First-principles data

DFT-HSE06 predicts that interstitial vanadium diffusion in diamond cubic Si (path: the lowest for long-range travel, charge +2) (remark: the same calculation in r2SCAN missed its lab check) has a minimum eigenvalue of ΔPij = Pij(saddle) − ⟨Pij(ground state)⟩, averaged over orientations, P being the elastic dipole tensor (positive for expansion) of 1.3 eV, an intermediate principal component of the activation elastic dipole, saddle point minus orientation-averaged ground state (positive if it expands the crystal) of 5.9 eV and a max. principal value of the migration dipole tensor, transition state minus orientational average of the ground state (> 0 for expansion) of 6.6 eV.

HISS gives interstitial H in zinc-blende InP (F-43m) (net spin 1 μB at charge 0 and 0 μB at charge -1, in a metastable form at charge 0) (remark: one charge is never the lowest (negative U); such values missed their lab check) a vertical PL energy, conduction band electron captured by the defect at q = 0 of 0.46 eV, a vertical photoionisation energy for electron release from charge state -1 of 1.53 eV, a vertical emission energy for radiative capture of a hole by the defect in charge state -1 of 0.20 eV and a vertical photoionization energy for hole emission from charge state 0 of 1.27 eV.

PBEsol + Landauer transport gives the fcc Cu Σ3(111)[1-10] symmetric tilt GB (coherent twin) with Si solute (substituting for Cu, 1.51 solute atoms per nm²) (remark: the same calculation in r2SCAN missed its lab check on pure metals' clean boundaries; the solute hardly binds there; the solute's site lies off the boundary plane; may not be converged) a RA_doped − RA_clean of 0.0497 fΩ m², a RA product of 0.0764 fΩ m², a 1 − T̄ (T̄ = mean electron transmission probability) of 7.85 % and a specific Landauer conductance (per unit area) of 1.027 ×10¹⁵ S/m².

RPBE//rev-vdW-DF2 predicts that cleavage of hydrogen from surface-bound CHOH, with COH and H both staying adsorbed, on C54-TiSi₂(111) terminated by silicon (remark: not checked against measurements) has a surface reaction energy ΔE, each adsorbate in its own cell of 0.22 eV.